Simulation summary

We ran r2SCAN on a Sn$_{\mathrm{In}}$-O$_{\mathrm{i}}$ pair in c-In$_2$O$_3$ (charge -1, on the In site with 6 O at 2.13 to 2.23 Å, atom: Sn with 7 O at 2.06 to 2.30 Å, part of the defect) and found that its ground-state Bader charge of Sn is 2.50 e.